Compound, Space group, Case, Functional, net magnetization [μB/atom]
CrGa, Cmcm, -, PBEsol+SOC, 0.4
GaCuNi2, I-4m2, on the lattice of Ni2CuAl, r²SCAN, 0.0